Calculated properties

HSE gives a (001) surface slab of Ag3Au2Zn6 (about 10 Å thick (on the ordered crystal's own axes), with Cu for the outermost Au) a work function Φ of 4.31 eV.

r²SCAN+SOC predicts that the (111) surface of Cu3Sn (space group Pm-3m) (11.0 Å film) has a work function Φ of 4.53 eV.

HSE predicts that the (101) surface of RhPdBi4 (space group P4/mmm) (11.6 Å film) has a work function Φ of 4.20 eV.

HSEsol predicts that the (110) surface of Y3Ru2Zn (space group P4/mmm) (7.2 Å film) has a work function Φ of 3.75 eV.

r²SCAN+rVV10 gives the (100) surface plane of Fe7Ir (space group I4/mmm) (6.0 Å film) a work function Φ of 4.96 eV.

mBEEF predicts that the (10-10) surface plane of In3NiSn2Y3 (space group P-62m) (19.5 Å film) has a work function Φ of 3.61 eV.

HSEsol predicts that the (110) surface of CaAg2In (space group Fm-3m) (7.3 Å film) has a work function Φ of 3.57 eV.

r²SCAN gives the (100) surface plane of Pt7Ti (space group I4/mmm) (9.7 Å film) a work function Φ of 5.30 eV.

vdW-DF-C09 predicts that a (100) film of GaSb (about 14 Å thick) has a work function Φ of 4.36 eV.

HSE gives the (11-20) surface plane of CuSiY (space group P-6m2) (4.1 Å film) a work function Φ of 3.45 eV.

vdW-DF-C09 gives a (11-20) surface slab of IrRhSi2Zn4 (about 8 Å thick, with Ru for the outermost Ir) a work function Φ of 4.54 eV.

GGA-PBEsol predicts that the (10-10) surface plane of AlTe2Y6 (space group P-62m) (21.3 Å film) has a work function Φ of 3.17 eV.

HISS+SOC predicts that the (10-11) surface plane of BaGa3 (space group P63/mmc) (14.5 Å film) (remark: doubtful: this k-mesh is coarse for a metal) has a work function Φ of 3.60 eV.

HSE gives the (010) surface plane of CHf3N2Nb (space group Imm2) (11.3 Å film) a work function Φ of 3.07 eV.

LDA gives the (101) surface plane of AuRu2Sc3 (space group P4/mmm) (12.3 Å film) a work function Φ of 3.65 eV.

LDA gives the (10-11) surface plane of Li2N2U (space group P-3m1) (10.5 Å film) a work function Φ of 2.76 eV.